Calculated properties

Compound  Case  Method  Remark  Result
Pbam PbZrO3(001) on Fd-3m Ge(110)  -  r²SCAN+rVV10  -  work of separation 0.92 J/m^2; minimum distance across the interface d_min 1.88 angstrom; interface dipole barrier -1.43 eV
amorphous B2O3 on InAlAs2  -  r2SCAN  a learned potential made the glass; this method failed its lab check  ρ (insulator) 1.553 g/cm3; electronic dielectric constant of the gate insulator 1.930
substitutional B on the Si site at the type-A NiSi₂/Si(111) interface  1.95×10¹⁴ per cm²  r2SCAN  the Fermi level reaches a band edge; a lone dopant may differ; an idealized interface; this method failed its lab check  ΦBn 0.77 eV; φB,p 0.01 eV
ZnS₀.₇₅Se₀.₂₅/Al₀.₅Ga₀.₅P interface, coherently strained to (110)-oriented GaP  -  HSE06 with spin–orbit coupling  this method failed a lab check: barrier for electrons  barrier height for electrons going from ZnS₀.₇₅Se₀.₂₅ to Al₀.₅Ga₀.₅P -0.175 eV
interfacial Sb occupying the As site at the Pt(001)/GaAs(001) contact  1.56×10¹⁴ per cm²  HSE06  a coarse k-mesh; an idealized interface; the same calculation in r2SCAN failed its lab check on Si and Ge  Schottky barrier height change for electrons relative to the clean interface 0.06 eV
Sb(0001) in contact with SiO₂(0001) (quartz type)  -  r²SCAN+rVV10 with HSE06 band edges  -  Schottky barrier height for electrons 2.27 eV
ErSi on Si(001), with segregated S  -  r2SCAN  -  interfacial energy γ 0.57 J/m^2
InSe monolayer supported on Cd(0001)  -  r²SCAN+rVV10 with HSE06 band edges  this method failed a lab check: a barrier's change between two contacts, against spectra  Schottky barrier height for electrons 0.042 eV; Schottky barrier height for holes 2.37 eV
AlP(001) contacted by LaPd₅  -  r²SCAN with HSE06 band edges  this method failed its lab check  Schottky barrier height for electrons 0.75 eV; Schottky barrier height for holes 1.50 eV
a-La₀.₉Ca₀.₁O₁.₂₄N₀.₁₄/GaN interface  -  r2SCAN  a learned potential made the glass  ρ (insulator) 5.549 g/cm3; electronic dielectric constant of the gate insulator 4.283
R3̄m CaCN₂(011̄2) on R3̄m Bi₂Te₂Se(0001)  -  r²SCAN+rVV10  -  work of separation 0.31 J/m^2; minimum distance across the interface d_min 3.31 angstrom; interface dipole barrier -0.18 eV
Cmcm ScGe(010)/Fmmm Rb₂P₃(011) contact  -  r²SCAN+rVV10 with HSE06 band edges  this method failed a lab check: a barrier's change between two metals on one substrate  Schottky barrier height for electrons 0.12 eV; Schottky barrier height for holes 1.23 eV
C2/m Sr₂Ru₃O₁₀(100) on C2/m AlWO₄(201̄)  -  r²SCAN+rVV10  -  minimum distance across the interface d_min 2.55 angstrom; interface dipole barrier -1.54 eV
Pna2₁ ZnGeN₂(100) on C2/m HgCdO₂(100)  -  r²SCAN+rVV10  -  work of separation 1.35 J/m^2; minimum distance across the interface d_min 1.82 angstrom; interface dipole barrier 0.78 eV
Ti3Pd5 on diamond(001)  -  r2SCAN  -  interfacial energy γ 3.51 J/m^2
P-3m1 HfSe2(0001) on I4/mmm Sr3Ti2O7(001)  -  r²SCAN+rVV10  -  work of separation 0.37 J/m^2; minimum distance across the interface d_min 3.14 angstrom; interface dipole barrier 1.01 eV
Pnma CoB(110) on Pm3̄n V₃Sb(110)  -  r²SCAN+rVV10  -  work of separation 6.19 J/m^2; minimum distance across the interface d_min 2.08 angstrom; CPD 1.43 eV
ZnO(0001̄) contacted by RhTe  -  r²SCAN with HSE06 band edges  this method failed its lab check  Schottky barrier height for electrons 1.14 eV; Schottky barrier height for holes 1.36 eV
Pnma Sb₂S₃(100) on Ia3̄ La₂O₃(110)  -  r²SCAN+rVV10  -  work of separation 0.65 J/m^2; minimum distance across the interface d_min 1.99 angstrom; interface dipole barrier 1.71 eV
Cd₃Pd on top of a-ZrO₂  -  r2SCAN  a learned potential made the glass  work function of the separated electrode 3.876 eV; work per unit area to separate the interface without relaxation 0.639 J/m^2
Fd3̄m Si(110)/F4̄3m CuBr(110) heterostructure  -  HSE06  this method missed its lab check  barrier height for holes going from Si to CuBr -0.05 eV; barrier height for electrons going from CuBr to Si -1.10 eV
Pm3̄m VRh₃(110) on F4̄3m HoNiSb(110)  -  r²SCAN+rVV10  -  minimum distance across the interface d_min 2.39 angstrom; interface dipole barrier 0.41 eV
largely disordered Zr3Lu on amorphous ZrO2 with 7 O/nm² between them  -  r2SCAN  a learned potential made the glass; this method failed its lab check  effective work function of the metal on the dielectric 3.343 eV
P6₃/mmc WS₂(0001) on F4̄3m InAs(111)A  -  r²SCAN+rVV10  -  work of separation 0.34 J/m^2; minimum distance across the interface d_min 3.27 angstrom; interface dipole barrier 0.12 eV